Simulation summary

We ran r2SCAN+U on Fe2NdBaO5 (space group Pmma) and found that its shear modulus is 60.5 GPa, its Young's modulus is 158 GPa, its Poisson ratio is 0.31, its density is 6.43 g/cm³, its hydrostatic bulk modulus is 133 GPa and its universal anisotropy index is 0.83. We ran r2SCAN meta-GGA on Ni21Lu2B6 (space group Fm-3m) and found that its shear modulus is 88.1 GPa, its Young's modulus is 234 GPa, its Poisson ratio is 0.33, its density is 9.35 g/cm³, its hydrostatic bulk modulus is 224 GPa and its universal anisotropy index is 0.01.